Cu2Au in Immm / LDA / density of states within about 0.2 eV of the Fermi energy 0.276 states/eV per atom / Fermi-surface average of vF 9.965 10⁵ m/s